Calculated properties

With r2SCAN, we obtain for ZnS (zinc sulfide) (P63mc) (wurtzite structure, in tension along [10-10], other stresses relaxed) a ΔV/V_0 at 15% tensile strain of 7.0 %, a ΔV/V_0 at 15.4% tensile strain of 7.4 %, a ΔV/V_0 at 15.8% tensile strain of 7.6 %, a ΔV/V_0 at 17.5% tensile strain of 9.1 % and a ΔV/V_0 at 20% tensile strain of 14.2 %.

Calculations on TaAl3 (tantalum trialuminide) (I4/mmm) (D022 structure, in compression along [100], other stresses relaxed) with r2SCAN yield a (V − V_0)/V_0 at 0.8% strain in compression of -0.4 %, a (V − V_0)/V_0 at 2% strain in compression of -1.0 %, a (V − V_0)/V_0 at 4% strain in compression of -1.9 %, a (V − V_0)/V_0 at 6% strain in compression of -2.8 %, a (V − V_0)/V_0 at 8% strain in compression of -3.3 % and a (V − V_0)/V_0 at 10% strain in compression of -3.8 %.

With r2SCAN, we obtain for WC (P-6m2) (WC-type structure, in shear on (10-10) along [0001], other stresses relaxed) a relative volume change at 1.4% shear strain of 0.0 %, a relative volume change at 3.5% shear strain of 0.1 %, a relative volume change at 7% shear strain of 0.4 %, a relative volume change at 10.5% shear strain of 1.0 %, a relative volume change at 12.2% shear strain of 1.3 % and a relative volume change at 14% shear strain of 1.7 %.

Calculations on PtAl2 (platinum dialuminide) (Fm-3m) (fluorite-type structure, in hydrostatic tension) with r2SCAN yield a volumetric strain at 0.8% mean normal strain of 2.4 %, a volumetric strain at 2% mean normal strain of 6.1 %, a volumetric strain at 4% mean normal strain of 12.5 %, a volumetric strain at 6% mean normal strain of 19.1 %, a volumetric strain at 8% mean normal strain of 26.0 % and a volumetric strain at 10% mean normal strain of 33.1 %.

Calculations on PtSi (Pnma) (MnP-type structure, axes b < a < c, in tension along [100], other stresses relaxed) with r2SCAN (remark: in r2SCAN the structure is unstable, or nearly so, even before it's strained) yield a ΔV/V_0 at 1% tensile strain of 0.4 %, a ΔV/V_0 at 2.5% tensile strain of 1.0 %, a ΔV/V_0 at 5% tensile strain of 1.9 %, a ΔV/V_0 at 7.5% tensile strain of 2.9 %, a ΔV/V_0 at 10% tensile strain of 4.0 % and a ΔV/V_0 at 11.5% tensile strain of 4.7 %.

Calculations on CuZn (Pm-3m) (in tension along [111], other stresses relaxed) with r2SCAN (remark: past the first instability in r2SCAN) yield a ΔV/V_0 at 20% tensile strain of 10.1 %.

Calculations on AlSb (aluminum antimonide) (F-43m) (in tension along [110], other stresses relaxed) with r2SCAN yield a ΔV/V_0 at 1% tensile strain of 0.5 %, a ΔV/V_0 at 2.5% tensile strain of 1.2 %, a ΔV/V_0 at 5% tensile strain of 2.4 %, a ΔV/V_0 at 7.5% tensile strain of 3.5 %, a ΔV/V_0 at 10% tensile strain of 4.4 % and a ΔV/V_0 at 12.5% tensile strain of 5.3 %.

Calculations on NbSi2 (niobium disilicide) (P6222) (C40 structure, in tension along [2-1-10], other stresses relaxed) with r2SCAN yield a ΔV/V_0 at 1% tensile strain of 0.7 %, a ΔV/V_0 at 2.5% tensile strain of 1.8 %, a ΔV/V_0 at 5% tensile strain of 3.6 %, a ΔV/V_0 at 7.5% tensile strain of 5.4 %, a ΔV/V_0 at 10% tensile strain of 7.3 % and a ΔV/V_0 at 12.5% tensile strain of 9.1 %.